Calculations on hole self-trapping in orthorhombic ordered In0.5Al0.5N (Pna2_1) with DFT (r2SCAN) (remark: no self-trapped carrier was found) yield an energy gain of the trapped state over the delocalized state of 0.00 eV.

Calculations on hole self-trapping in cubic In7GeIrO8 (F-43m) with DFT (r2SCAN) yield an energy gain of the trapped state over the delocalized state of 0.26 eV, a level energy relative to the VBM (E − E_VBM) of 0.83 eV and a structural distortion energy ΔE_dist of 0.57 eV.

With r2SCAN+rVV10, we obtain for hole self-trapping in rhombohedral ordered Hf0.75Zr0.25S2 (R-3m) (remark: no self-trapped carrier was found) an energy gain of the trapped state over the delocalized state of 0.00 eV.

Calculations on a self-trapped electron in pre-perovskite PbTiO3 (I4/m) with DFT (r2SCAN) (remark: no self-trapped carrier was found) yield an energy gain of the trapped state over the delocalized state of 0.00 eV.

Calculations on a self-trapped hole in Mg2Ga2SeS4 (P-3m1) with r2SCAN+rVV10 (remark: no self-trapped carrier was found) yield an energy gain of the trapped state over the delocalized state of 0.00 eV.

Calculations on a self-trapped electron in RuAsTe (P21/c) with DFT (r2SCAN) (remark: no self-trapped carrier was found) yield an energy gain of the trapped state over the delocalized state of 0.00 eV.

With DFT (r2SCAN), we obtain for hole self-trapping in wurtzite zinc sulfide (P6_3mc) (remark: no self-trapped carrier was found) an energy gain of the trapped state over the delocalized state of 0.00 eV.

Calculations on hole self-trapping in α-tin monosulfide with r2SCAN+rVV10 (remark: no self-trapped carrier was found) yield an energy gain of the trapped state over the delocalized state of 0.00 eV.

Calculations on a self-trapped hole in HgP2 (Pna21) with DFT (r2SCAN) (remark: no self-trapped carrier was found) yield an energy gain of the trapped state over the delocalized state of 0.00 eV.

Calculations on a self-trapped hole in In3AlSb4 (P-43m) with r2SCAN+rVV10 (remark: no self-trapped carrier was found) yield an energy gain of the trapped state over the delocalized state of 0.00 eV.

Calculations on a self-trapped electron polaron in orthorhombic Ca2BiO2(AsO4) (Cmc2_1) with DFT (r2SCAN) yield an energy gain of the trapped state over the delocalized state of 0.82 eV, a trap level below the conduction band edge of 2.77 eV, a structural distortion energy ΔE_dist of 1.95 eV and a hopping barrier of 0.74 eV.

With DFT (r2SCAN), we obtain for a self-trapped electron in CuGa2AsS2 (I-4m2) (remark: no self-trapped carrier was found) an energy gain of the trapped state over the delocalized state of 0.00 eV.